DFT results

## Ca-Y-Pd compound Ca2YPd2 (space group P4/mbm)
DFT (r2SCAN) results
ε_2^inter(0.5 eV): 61
ε_2^inter(0.75 eV): 33
ε_2^inter(1 eV): 34
ε_2^inter(1.25 eV): 29
ε_2^inter(1.5 eV): 19
ε_2^inter(2 eV): 14

## Fe-Ni compound Fe7Ni (space group Im-3m)
DFT (r2SCAN) results
ε_2^inter(0.5 eV): 53
ε_2^inter(0.75 eV): 36
ε_2^inter(1 eV): 25
ε_2^inter(1.25 eV): 28
ε_2^inter(1.5 eV): 21
ε_2^inter(2 eV): 19

## Ba2AgGe2Si (space group Fmmm)
DFT (r2SCAN) results
ε_2^inter(3 eV): 12
ε_2^inter(5 eV): 7.2

## barium aluminum silicide (Ba3Al2Si2) (space group Immm)
DFT (r2SCAN) results
ε_2^inter(0.5 eV): 6.8
ε_2^inter(0.75 eV): 7.0
ε_2^inter(1 eV): 11
ε_2^inter(1.25 eV): 11
ε_2^inter(1.5 eV): 11
ε_2^inter(2 eV): 12

## Ba-Pd-In-Sn compound Ba2Pd3In4Sn (space group P-4m2)
DFT (r2SCAN) results
ε_2^inter(0.5 eV): 68
ε_2^inter(0.75 eV): 54
ε_2^inter(1 eV): 32
ε_2^inter(1.25 eV): 23
ε_2^inter(1.5 eV): 26
ε_2^inter(2 eV): 13

## rhodium iridium zinc boride (RhIr3ZnB3) (space group Pmmm)
DFT (r2SCAN) results
ε_2^inter(3 eV): 15
ε_2^inter(5 eV): 11

## Nb-Co-Ru compound NbCoRu (space group P63/mmc)
DFT (r2SCAN) results
ε_2^inter(0.5 eV): 44
ε_2^inter(0.75 eV): 35
ε_2^inter(1 eV): 34
ε_2^inter(1.25 eV): 29
ε_2^inter(1.5 eV): 36
ε_2^inter(2 eV): 40

## Au-Mn-Al compound Au2MnAl (space group P4/mmm)
DFT (r2SCAN) results
ε_2^inter(0.5 eV): 37
ε_2^inter(0.75 eV): 28
ε_2^inter(1 eV): 26
ε_2^inter(1.25 eV): 29
ε_2^inter(1.5 eV): 34
ε_2^inter(2 eV): 24

## samarium nickel arsenide (SmNiAs) (space group P-6m2)
DFT (r2SCAN) results
ε_2^inter(3 eV): 6.6
ε_2^inter(5 eV): 8.5

## lanthanum scandium copper silicide (LaScCu2Si2) (space group P-3m1)
DFT (r2SCAN) results
ε_2^inter(0.5 eV): 32
ε_2^inter(0.75 eV): 26
ε_2^inter(1 eV): 23
ε_2^inter(1.25 eV): 18
ε_2^inter(1.5 eV): 17
ε_2^inter(2 eV): 17

## nickel gold arsenide (Ni3AuAs8) (space group R-3)
DFT (r2SCAN) results
ε_2^inter(0.5 eV): 19
ε_2^inter(0.75 eV): 26
ε_2^inter(1 eV): 22
ε_2^inter(1.25 eV): 31
ε_2^inter(1.5 eV): 36
ε_2^inter(2 eV): 37

## Sc3Te2Se2 (space group C2/m)
r2SCAN+rVV10 results
ε_2^inter(3 eV): 8.3
ε_2^inter(5 eV): 7.2

## Ta-V-Rh compound Ta2VRh (space group P4/mmm)
DFT (r2SCAN) results
ε_2^inter(3 eV): 16
ε_2^inter(5 eV): 13

## Zr-Al compound Zr5Al (space group Cmmm)
DFT (r2SCAN) results
ε_2^inter(3 eV): 16
ε_2^inter(5 eV): 7.0

## Ni-Cu-Zn compound Ni2Cu3Zn3 (space group Pmmm)
DFT (r2SCAN) results
ε_2^inter(3 eV): 9.6
ε_2^inter(5 eV): 7.5

## Zr-Au-Zn compound ZrAuZn11 (space group C2/m)
DFT (r2SCAN) results
ε_2^inter(0.5 eV): 77
ε_2^inter(0.75 eV): 58
ε_2^inter(1 eV): 40
ε_2^inter(1.25 eV): 29
ε_2^inter(1.5 eV): 26
ε_2^inter(2 eV): 24

## Ba-Ga-Sn compound BaGa2Sn6 (space group P4/mmm)
DFT (r2SCAN) results
ε_2^inter(0.5 eV): 123
ε_2^inter(0.75 eV): 107
ε_2^inter(1 eV): 66
ε_2^inter(1.25 eV): 57
ε_2^inter(1.5 eV): 48
ε_2^inter(2 eV): 37

## Sr-Mg-Ag-In compound SrMgAg4In2 (space group R-3m)
DFT (r2SCAN) results
ε_2^inter(0.5 eV): 78
ε_2^inter(0.75 eV): 37
ε_2^inter(1 eV): 23
ε_2^inter(1.25 eV): 22
ε_2^inter(1.5 eV): 17
ε_2^inter(2 eV): 11

## Sn5PTe4 (space group Imm2)
r2SCAN+rVV10 results
ε_2^inter(0.5 eV): 26
ε_2^inter(0.75 eV): 5.8
ε_2^inter(1 eV): 9.0
ε_2^inter(1.25 eV): 21
ε_2^inter(1.5 eV): 47
ε_2^inter(2 eV): 44

## Mg-Zr-Ni compound Mg14ZrNi (space group P-6m2)
DFT (r2SCAN) results
ε_2^inter(3 eV): 9.5
ε_2^inter(5 eV): 2.0

## Zr4CuC2N (space group R-3m)
DFT (r2SCAN) results
ε_2^inter(3 eV): 10
ε_2^inter(5 eV): 8.8

## Ba-Pt-In-Al compound Ba2Pt6InAl (space group R-3m)
DFT (r2SCAN) results
ε_2^inter(3 eV): 12
ε_2^inter(5 eV): 5.1

## europium iridium oxide (Eu2Ir2O7) (space group Fd-3m)
DFT (r2SCAN) results
ε_2^inter(3 eV): 0.99
ε_2^inter(5 eV): 3.2

## yttrium nickel telluride (Y2NiTe) (space group Cmcm)
DFT (r2SCAN) results
ε_2^inter(0.5 eV): 37
ε_2^inter(0.75 eV): 18
ε_2^inter(1 eV): 12
ε_2^inter(1.25 eV): 12
ε_2^inter(1.5 eV): 14
ε_2^inter(2 eV): 11